amorphous SiO2 with 4.1 OH/nm², band of the C-C stretch of CH bonded to two C and Hf (2 modes per cell) at the reacting site after the step O-H* + (O)2Hf(C5H5)(NMe2)* → (O)3Hf(C5H5)* + HNMe2 (earlier: HfCp(NMe2)3 binds at O-H and loses NMe2 as HNMe2, then the grafted group loses NMe2 as HNMe2 to another O-H), computational cell 1.5 nm² in area by rev-vdW-DF2 (remark: one small patch, and a learned potential made the glass; the product may have lower forms) -> mean length of the stretching bonds 1.422 Å